Simulation summary

| crystal | space group | system | method | third-order anharmonic force in classically sampled thermal configurations as a percent of the harmonic force | four-phonon scattering as a percentage of all scattering of heat-carrying phonons | percentage contribution of tunneling to thermal conductivity |
|---|---|---|---|---|---|---|
| BaMg₂Hf₂O₇ | I4/mmm | calculated at 300 K | r2SCAN meta-GGA | 13 | 14 | 13 |